{"formula": "Sn₂CdPbTe₂Se₂", "sg": "Pmmm", "xc": "HSE06", "remark": "doubtful: the cell and its end members may not have kept one structure", "excess enthalpy over a mechanical mixture of Pmmm PbCdSn₂Se₄ and Pmmm PbCdSn₂Te₄ [meV/atom]": 41.03}